DFT results

A (10-10)-cut slab of Sc3Ga intermetallic (~11 Å thick, outermost Sc replaced by Mg) was studied in DFT (PBEsol), where its density of states within about 0.2 eV of the Fermi level equals 1.105 states/eV per atom.

tetragonal titanium chromium nitride (Ti4CrN5) (I4/mmm, tetragonal) was studied in HISS (remark: not the ground state), where its density of states within about 0.2 eV of the Fermi level equals 0.271 states/eV per atom, its spin polarisation near the Fermi level equals -15.24 % and its largest spin moment on one atom equals 2.568 μB.

The (101) facet of tetragonal titanium germanide (Ti2Ge) (I4/mcm, tetragonal) (3.9 Å thick) was studied in HISS, where its density of states within about 0.2 eV of the Fermi level equals 0.420 states/eV per atom.

orthorhombic BaIrIn2 intermetallic (Cmcm, orthorhombic) was studied in r2SCAN meta-GGA, where its density of states within about 0.2 eV of the Fermi level equals 0.479 states/eV per atom.

Within r2SCAN+D3(BJ)-ATM+SOC, the (001) facet of monoclinic magnesium gallium arsenide (MgGaAs) (C2, monoclinic) (15.0 Å thick) is found to have a density of states within about 0.2 eV of the Fermi level of 0.049 states/eV per atom.

The (110) facet of tetragonal Ta2Ru intermetallic (P4/mmm, tetragonal) (6.7 Å thick) was studied in HSE06 hybrid DFT (remark: doubtful), where its density of states within about 0.2 eV of the Fermi level equals 0.697 states/eV per atom.

The (11-20) facet of hexagonal zirconium nickel germanide (ZrNiGe) (P63mc, hexagonal) (4.1 Å thick) was studied in DFT (PBEsol), where its density of states within about 0.2 eV of the Fermi level equals 0.640 states/eV per atom.

Within HSE06 hybrid DFT, tetragonal SrMg4 intermetallic (I4/m, tetragonal) is found to have a density of states within about 0.2 eV of the Fermi level of 0.402 states/eV per atom.

Within DFT (PBEsol), the (110) facet of cubic NbFe2In intermetallic (Fm-3m, cubic) (6.4 Å thick) is found to have a density of states within about 0.2 eV of the Fermi level of 1.106 states/eV per atom, a spin polarisation near the Fermi level of -49.88 % and a largest spin moment on one atom of 1.932 μB.

IrRh2Co4 (C2/m) was studied in r2SCAN meta-GGA, where its density of states within about 0.2 eV of the Fermi level equals 1.004 states/eV per atom, its spin polarisation near the Fermi level equals -56.40 % and its largest spin moment on one atom equals 2.054 μB.

The (110) facet of cubic TaTcIrAl intermetallic (F-43m, cubic) (10.9 Å thick) was studied in DFT-LDA, where its density of states within about 0.2 eV of the Fermi level equals 0.515 states/eV per atom.

Within optB88-vdW, the (110) facet of tetragonal Mg3Ir2Ag intermetallic (P4/mmm, tetragonal) (11.2 Å thick) (remark: doubtful) is found to have a density of states within about 0.2 eV of the Fermi level of 0.436 states/eV per atom.